Calculated properties

With rev-vdW-DF2//r2SCAN+rVV10, we obtain for the reaction Hf(NEtMe)4 → HfC12H32N4(H)* (in which the surface's O-H bond parts, with what it took from the surface in brackets; Hf(NEtMe)4 = tetrakis(ethylmethylamido)hafnium) at a full inhibitor layer of ethanol (bound by EtOH + OH* → C2H5O* + H2O; 5.9 per nm²), less one molecule per cell, on OH-terminated amorphous HfO2 (6.7 OH nm⁻²) (A = 1.19 nm² per cell) (remark: not checked against measurements; a product has no bond to the surface, and might desorb; one patch of a glass that a learned potential made) a reaction energy before product desorption, relative to the separated reactants of -0.29 eV.

With transition-state theory on optB88-vdW//r2SCAN+rVV10, we obtain for H2O adsorbed on a full inhibitor layer of ethanol (bound by EtOH + OH* → C2H5O* + H2O; 5.7 per nm²) on native cobalt oxide, modelled as wurtzite CoO(0001) with 5.7 bridging OH/nm² (supercell area 1.40 nm², p_gas = 10 Pa) (remark: r2SCAN+rVV10 missed its lab check on layers' densities and losses; includes a rearrangement of the surface; the reference surface relaxed to a lower form; this method nearly closes the oxide's gap) a log10 of the equilibrium fractional coverage by the intact molecule at 250 °C, ignoring reactions of -5.8.

Calculations on bis(ethylcyclopentadienyl)ruthenium adsorbed on a full inhibitor layer of octylphosphonic acid (bound by OctPO3H2 → PC8H18O3* + ½ H2; 5.4 per nm²) on Cu(111) (clean surface) (A = 1.48 nm² per cell) with r2SCAN+rVV10 yield a shortest H···H distance between the molecule and an inhibitor of 2.27 angstrom, a vertical position of the precursor's Ru atom relative to the topmost non-hydrogen atom of the unperturbed layer, positive above of 3.3 angstrom and a net molecular charge in the adsorbed state (Bader partitioning) of 0.01 e.

With r2SCAN+rVV10, we obtain for (cyclopentadienyl)tris(dimethylamido)zirconium adsorbed on a full inhibitor layer of butanethiol (bound by BuSH → C4H9S* + ½ H2; 6.1 per nm²) on W(110) (clean surface) (A = 1.48 nm² per cell) a shortest H···H distance between the molecule and an inhibitor of 2.26 angstrom, a vertical position of the precursor's Zr atom relative to the topmost non-hydrogen atom of the unperturbed layer, positive above of 4.5 angstrom and a net molecular charge in the adsorbed state (Bader partitioning) of 0.01 e.

With transition-state theory on r2SCAN+rVV10, we obtain for the reaction MoCl5 → MoCl4* + Cl* at a full inhibitor layer of iodoethane (bound by EtI → C2H5* + I*; 2.6 per nm²), less one molecule per cell, on Mo(110) (clean surface) (supercell area 1.54 nm², p_gas = 10 Pa) (remark: not checked against measurements; an upper limit; the inhibitors move aside, over an unknown barrier; with estimated vibrations) a log10 of the net rate per site in s⁻¹ at 250 °C, ignoring competing reactions of 4.1, a log10 of the net rate per site in s⁻¹ at 400 °C, ignoring competing reactions of 4.1 and a log10 of the net rate per site in s⁻¹ at 550 °C, ignoring competing reactions of 4.0.

Calculations on the reaction Ru(acac)2(CO)2 → Ru(acac)2(CO)* + CO* (Ru(acac)2(CO)2 = bis(acetylacetonato)dicarbonylruthenium) at a full inhibitor layer of butanethiol (bound by BuSH → C4H9S* + ½ H2; 5.7 per nm²), less one molecule per cell, on bare Ru(0001) (1.57 nm² cell) with rev-vdW-DF2//r2SCAN+rVV10 (remark: not checked against measurements; a higher saddle may lie on the way; from a constrained structure, not a true saddle; the inhibitors move aside, over an unknown barrier) yield an ETS relative to the separated reactants of 2.47 eV, an activation barrier from the adsorbed state of 3.15 eV and an increase in TS energy caused by the inhibitor, relative to the uninhibited surface, each at its best site of 5.47 eV.

Calculations on tris(cyclopentadienyl)lanthanum adsorbed on a full inhibitor layer of aniline (bound by aniline → C6H6N* + ½ H2; 4.5 per nm²), less one molecule per cell, on clean (100)-oriented TiN surface (A = 1.78 nm² per cell) with optB88-vdW//r2SCAN+rVV10 (remark: not checked against measurements) yield a molecular adsorption energy (negative if bound) of -1.21 eV.

With transition-state theory on HSE06-D3(BJ)//r2SCAN+rVV10, we obtain for the reaction N-[C6H12BO2]* + Hf(NMe2)4 → N-Hf(NMe2)3* + [C6H12BO2]NMe2 (Hf(NMe2)4 = tetrakis(dimethylamido)hafnium) at a full inhibitor layer of pinacolborane (bound by HBpin + H* → BC6H12O2* + H2; 1.7 per nm²) on amorphous Si3N4 with surface densities of 4.3 NH2 and 4.3 NH per nm² (supercell area 1.16 nm², p_gas = 10 Pa) (remark: not checked against measurements; its edge-sharing tetrahedra may be unusually reactive; one patch of a glass that a learned potential made; the slab has a lower form; with estimated vibrations) a log10 of the net rate per site in s⁻¹ at 150 °C, ignoring competing reactions of -26.2, a log10 of the net rate per site in s⁻¹ at 250 °C, ignoring competing reactions of -22.8 and a log10 of the net rate per site in s⁻¹ at 350 °C, ignoring competing reactions of -20.5.

With transition-state theory on ωB97M-V//r2SCAN+rVV10, we obtain for the reaction Mo(MeCp)(CO)2(NO) → Mo(MeCp)(CO)(NO)* + CO (Mo(MeCp)(CO)2(NO) = dicarbonyl(methylcyclopentadienyl)(nitrosyl)molybdenum) at a full inhibitor layer of (dimethylamino)trimethylsilane (bound by SiMe3(NMe2) + H* → SiC3H9* + C2H7N; 2.8 per nm²) on OH-terminated amorphous SiO2 (4.1 OH nm⁻²) (supercell area 1.45 nm², p_gas = 10 Pa) (remark: not checked against measurements; one patch of a glass that a learned potential made; the slab has a lower form; with estimated vibrations) an activation energy of the reaction from the adsorbed state, from the local Arrhenius slope at 250 °C of 1.80 eV, a log10 of the rate constant from the adsorbed state in s⁻¹ at 250 °C of -5.4, a log10(k_−1/s⁻¹) for the reverse step at 250 °C of 9.1 and a log10 of the reactive uptake coefficient at 250 °C of -17.9.

With RPBE//r2SCAN+rVV10, we obtain for a full inhibitor layer of (dimethylamino)trimethylsilane (bound by SiMe3(NMe2) → SiC5H14N* + ½ H2) on clean distorted cubic-phase TaN(100) (A = 1.54 nm², θ = 1.9 molecules nm⁻²) (remark: r2SCAN+rVV10 missed its lab check on layers' densities and losses; its electronic state is in doubt) an average ΔE of reaction per molecule of 0.58 eV.